Calculated properties

At the DFT (PBEsol) level, the band of the rock of CH3 bonded to N (the 2nd highest in wavenumber of 3 such; one mode per cell) at the reacting site after the step SiMe3(NMe2) → SiMe3* + NMe2* on bare Si(100), with buckled dimers (p(2×2)) (1.2 nm² cell) (remark: the product may have lower forms) shows a harmonic vibrational frequency of 1102 cm⁻¹. According to rev-vdW-DF2, the band of the O-H stretch of hydrogen-bonded OH bonded to Si (one mode per cell) on a-SiO2 with OSi(CH3)3 and OH surface densities of 2.1 and 2.1 nm⁻² (1.5 nm² surface cell) (remark: such values missed their lab check in r2SCAN+rVV10; one small patch, and a learned potential made the glass) has a harmonic vibrational frequency of 3373 cm⁻¹.